Calculated properties

Q: What does r²SCAN+rVV10 give for CF2 on TiN(111) with surface NH groups at full coverage in the next nitrogen lattice positions (undissociated, 1.08 molecules/nm²) (remark: an idealized termination; at best metastable, as a reacted form is lower in r2SCAN+rVV10)?
A: The deformation energy of the surface is 1.35 eV, the deformation energy of the adsorbate is 0.32 eV, the interaction energy of the deformed adsorbate and surface is -3.10 eV, the nonlocal dispersion term of the adsorption energy is -0.23 eV, the zero-point energy change on adsorption is 0.11 eV and the highest harmonic wavenumber of the adsorbate is 1190 cm-1.

Task: estimate the r²SCAN+rVV10 result for GeH4 on the fully Si–H terminated Si(111) surface (undissociated, 0.87 molecules/nm²).
Answer: deformation energy of the surface 0.00 eV, deformation energy of the adsorbate 0.00 eV, interaction energy of the deformed adsorbate and surface -0.12 eV, nonlocal dispersion term of the adsorption energy -0.11 eV, zero-point energy change on adsorption 0.02 eV and highest harmonic wavenumber of the adsorbate 2169 cm-1

Q: What does r²SCAN+rVV10 give for CH2 on hydroxylated monoclinic ZrO2(-111) with 4.5 bridging OH per nm² (undissociated, 0.75 molecules/nm²)?
A: The deformation energy of the surface is 0.75 eV, the deformation energy of the adsorbate is 0.26 eV, the interaction energy of the deformed adsorbate and surface is -3.53 eV, the nonlocal dispersion term of the adsorption energy is -0.12 eV, the zero-point energy change on adsorption is 0.26 eV and the highest harmonic wavenumber of the adsorbate is 3099 cm-1.

Q: What does r²SCAN+rVV10 give for HfCl4 adsorbed on hydroxylated MgO(111), with 13.1 bridging OH per nm² (undissociated, 1.09 molecules/nm²)?
A: The deformation energy of the surface is 1.62 eV, the deformation energy of the adsorbate is 3.65 eV, the interaction energy of the deformed adsorbate and surface is -7.86 eV, the nonlocal dispersion term of the adsorption energy is -0.56 eV, the zero-point energy change on adsorption is 0.03 eV and the highest harmonic wavenumber of the adsorbate is 300 cm-1.

Task: estimate the r²SCAN+rVV10 result for Zr(NMe2)4 adsorbed on Si0.5Ge0.5(100), with OH on each dimer's Si and H on its Ge, on alternate sides of the row (undissociated, 0.82 molecules/nm²) (remark: one random arrangement of the alloy; at best metastable, as a reacted form is lower in r2SCAN+rVV10).
Answer: deformation energy of the surface 2.18 eV, deformation energy of the adsorbate 1.05 eV, interaction energy of the deformed adsorbate and surface -4.46 eV and nonlocal dispersion term of the adsorption energy -0.78 eV

Q: What does r²SCAN+rVV10 give for V(NMe2)4 adsorbed on α-cristobalite SiO2(101) with 4.9 single silanols per nm² (undissociated, 0.61 molecules/nm²) (remark: at best metastable, as a reacted form is lower in r2SCAN+rVV10)?
A: The deformation energy of the surface is 0.22 eV, the deformation energy of the adsorbate is 0.10 eV, the interaction energy of the deformed adsorbate and surface is -1.29 eV and the nonlocal dispersion term of the adsorption energy is -0.44 eV.

Q: What does r²SCAN+rVV10 give for Mo(NMe2)4 adsorbed on bare Ru(0001) (undissociated, 0.99 molecules/nm²)?
A: The deformation energy of the surface is 0.79 eV, the deformation energy of the adsorbate is 3.92 eV, the interaction energy of the deformed adsorbate and surface is -9.05 eV and the nonlocal dispersion term of the adsorption energy is -1.57 eV.

Task: estimate the r²SCAN+rVV10 result for tBuOH adsorbed on bare cubic TaN(100), distorted (undissociated, 0.65 molecules/nm²) (remark: the thin slab distorts; the surface is metastable, as it has a lower form).
Answer: deformation energy of the surface 0.10 eV, deformation energy of the adsorbate 0.11 eV, interaction energy of the deformed adsorbate and surface -1.57 eV and nonlocal dispersion term of the adsorption energy -0.44 eV

Q: What does r²SCAN+rVV10 give for iPrOH adsorbed on hydroxylated rutile SnO2(110), with 4.7 terminal OH and 4.7 bridging OH per nm² (undissociated, 0.78 molecules/nm²)?
A: The deformation energy of the surface is 0.14 eV, the deformation energy of the adsorbate is 0.02 eV, the interaction energy of the deformed adsorbate and surface is -0.96 eV and the nonlocal dispersion term of the adsorption energy is -0.27 eV.

Task: estimate the r²SCAN+rVV10 result for HBr adsorbed on the clean Ir(111) surface (undissociated, 0.98 molecules/nm²) (remark: at best metastable, as a reacted form is lower in r2SCAN+rVV10).
Answer: deformation energy of the surface 0.04 eV, deformation energy of the adsorbate 0.00 eV, interaction energy of the deformed adsorbate and surface -0.51 eV, nonlocal dispersion term of the adsorption energy -0.24 eV, zero-point energy change on adsorption 0.02 eV and highest harmonic wavenumber of the adsorbate 2470 cm-1

Task: estimate the r²SCAN+rVV10 result for SnI4 adsorbed on hydroxylated α-Al2O3(0001), with 15.3 bridging OH per nm² (coverage 0.73 per nm², intact).
Answer: deformation energy of the surface 0.01 eV, deformation energy of the adsorbate 0.01 eV, interaction energy of the deformed adsorbate and surface -0.70 eV, nonlocal dispersion term of the adsorption energy -0.45 eV, zero-point energy change on adsorption 0.01 eV and highest harmonic wavenumber of the adsorbate 217 cm-1

Task: estimate the r²SCAN+rVV10 result for SiHMe3 adsorbed on bare Pt(111) (undissociated, 0.94 molecules/nm²) (remark: at best metastable, as a reacted form is lower in r2SCAN+rVV10).
Answer: deformation energy of the surface 0.00 eV, deformation energy of the adsorbate 0.02 eV, interaction energy of the deformed adsorbate and surface -0.66 eV and nonlocal dispersion term of the adsorption energy -0.43 eV

Task: estimate the r²SCAN+rVV10 result for SiMe2(NMe2)2 adsorbed on fluorinated monoclinic HfO2(001), with 7.6 bridging F per nm² (coverage 0.95 per nm², intact) (remark: one of several forms of this termination; the surface is metastable, as it has a lower form).
Answer: deformation energy of the surface 0.44 eV, deformation energy of the adsorbate 0.52 eV, interaction energy of the deformed adsorbate and surface -2.31 eV and nonlocal dispersion term of the adsorption energy -0.71 eV

Q: What does r²SCAN+rVV10 give for AsH3 on the bare (110) surface of rutile TiO2 (undissociated, 0.87 molecules/nm²)?
A: The deformation energy of the surface is 0.12 eV, the deformation energy of the adsorbate is 0.06 eV, the interaction energy of the deformed adsorbate and surface is -0.86 eV, the nonlocal dispersion term of the adsorption energy is -0.22 eV, the zero-point energy change on adsorption is 0.06 eV and the highest harmonic wavenumber of the adsorbate is 2267 cm-1.

Q: What does r²SCAN+rVV10 give for adsorbed NF3 on β-Si3N4(0001) terminated with 6.0 F plus 6.0 NH per nm² (undissociated, 0.67 molecules/nm²)?
A: The deformation energy of the surface is 0.00 eV, the deformation energy of the adsorbate is 0.00 eV, the interaction energy of the deformed adsorbate and surface is -0.28 eV, the nonlocal dispersion term of the adsorption energy is -0.17 eV, the zero-point energy change on adsorption is 0.02 eV and the highest harmonic wavenumber of the adsorbate is 1050 cm-1.

Q: What does r²SCAN+rVV10 give for InCl3 adsorbed on the clean Cu(111) surface (undissociated, 1.14 molecules/nm²) (remark: at best metastable, as a reacted form is lower in r2SCAN+rVV10)?
A: The deformation energy of the surface is 0.28 eV, the deformation energy of the adsorbate is 0.94 eV, the interaction energy of the deformed adsorbate and surface is -3.55 eV, the nonlocal dispersion term of the adsorption energy is -0.57 eV, the zero-point energy change on adsorption is 0.00 eV and the highest harmonic wavenumber of the adsorbate is 265 cm-1.